Simulation summary

| Compound | Symmetry | Case | Method | Remark | ⁹¹Zr dipolar hyperfine term T (A∥ = a_iso + 2T) [MHz] |
|---|---|---|---|---|---|
| HZO (HfZrO4) | Pc, no. 7 | fluorine at the oxygen position adjacent to titanium at the hafnium position, polar orthorhombic phase, Hf and Zr in alternate (001) planes, charge 0, spin 1/2, on the O site with 2 Hf and 1 Zr at a mean 2.11 Å, about C1 symmetry, nucleus: Zr with 7 O at 2.04 to 2.25 Å, 3.35 Å from the atom with the most spin | DD-PBE0 on HSE06 geometries | hardly checked against measurements for such a metal; the isotropic part lacks core polarization | 0.29 |
| alpha-quartz silicon dioxide | - | zirconium at the silicon position adjacent to sodium at an interstitial site, charge 0, spin 1/2, about C1 symmetry, nucleus: Zr with 4 O at 1.97 to 2.06 Å, part of the defect and with the most spin | r2SCAN on HSE06 geometries | hardly checked against measurements for such a metal; this charge is never the stable one; the orbital term is left out, and may be large; the isotropic part lacks core polarization; in a test radical the isotropic part was over 25% off the all-electron value | 10.4 |